Computed values

Calculations on CaSn<sub>5</sub>Cl<sub>12</sub> [C2/m, no. 12] with r2SCAN+rVV10 yield a d<sub>NN</sub>(Ca–Cl) of 2.75 Å and a d<sub>NN</sub>(Sn–Cl) of 2.85 Å.
With r2SCAN, we obtain for MgAg<sub>2</sub>Zn<sub>6</sub> [Immm, no. 71] a magnesium electric field gradient (V<sub>zz</sub>) of 0.54 ×10²¹ V/m², an EFG asymmetry (Mg) of 0.10, a magnitude of e²qQ/h at the Mg site of 2.62 MHz and a position of the highest-frequency peak in the magnesium NQR spectrum of 0.784 MHz.
With HSE06, we obtain for C<sub>16</sub>H<sub>12</sub>FeN<sub>8</sub> [C2/c, no. 15] a theoretical lowest direct bandgap of 2.73 eV and a theoretical energy gap including spin-orbit interaction of 2.73 eV.
With r2SCAN, we obtain for CrFe<sub>2</sub>SnC [C2/m, no. 12] a tin electric field gradient (V<sub>zz</sub>) of -10.2 ×10²¹ V/m², an EFG asymmetry (Sn) of 0.68, a carbon electric field gradient (V<sub>zz</sub>) of -0.55 ×10²¹ V/m² and an EFG asymmetry (C) of 0.66.
With r2SCAN, we obtain for Ba<sub>4</sub>Tc<sub>3</sub>O<sub>10</sub> [I4/mmm, no. 139] an n-type DOS effective mass of 1.4 mₑ, an effective density of states in the conduction band at 300 K of 4.2e+19 cm⁻³, an energy of the next same-spin conduction band above the lowest conduction band of 0.00 eV, an effective mass of a hole (m*<sub>h</sub>) of 2.3 mₑ, a density-of-states mass m<sub>d</sub>* for holes of 3.0 mₑ and an effective density of states for holes at T = 300 K of 1.3e+20 cm⁻³.
Calculations on Sr<sub>2</sub>MgCu [Amm2, no. 38] with r2SCAN yield a Cu 3d electron count per atom (filled states) of 9.9 and a barycentre of the filled part of the Cu 3d band referenced to the Fermi energy of -2.74 eV.
With r2SCAN+U, we obtain for RbCaNpBr<sub>6</sub> [P-31c, no. 163] a net magnetic moment μ of 0.44 μ_B/atom.
With r2SCAN, we obtain for LiY6Al5 [Cmmm] a reflectance at 450 nm of 56 %, a reflectance at 550 nm of 59 %, a reflectance at 633 nm of 59 % and a reflectance at 650 nm of 59 %.
Calculations on Zr<sub>4</sub>PdZn [I422, no. 97] with r2SCAN yield an imaginary dielectric function ε<sub>2</sub> (interband only) at 3 eV of 13 and an imaginary dielectric function ε<sub>2</sub> (interband only) at 5 eV of 7.9.
Calculations on La<sub>6</sub>BiSe<sub>5</sub> [C2/m, no. 12] with r2SCAN+rVV10 yield a C<sub>44</sub> of 58.7 GPa, a C<sub>55</sub> of 58.4 GPa, a C<sub>66</sub> of 38.8 GPa, a C<sub>15</sub> of -27.7 GPa, a C<sub>25</sub> of 27.7 GPa and a C<sub>35</sub> of 0.2 GPa.
With r2SCAN, we obtain for Na<sub>2</sub>PuF<sub>8</sub> [I4/mmm, no. 139] a magnitude of the Pu spin magnetic moment with spin-orbit coupling of 1.84 μB and a total spin magnetization with SOC of 1.89 μB per formula unit.
Calculations on SrPdPtIn<sub>2</sub> [P4/nmm, no. 129] with r2SCAN yield a bare plasma frequency ω<sub>pl</sub> of 4.76 eV, a Fermi velocity v<sub>F</sub> (rms) of 6.56 ×10⁵ m/s, a figure of merit ρ<sub>0λ</sub> of 14.9 ×10⁻¹⁶ Ω m², an ω<sub>p</sub>,min of 3.55 eV, an ω<sub>p</sub>,max of 5.26 eV and a resistivity scaling figure of merit ρλ for the best axis of 11.9 ×10⁻¹⁶ Ω m².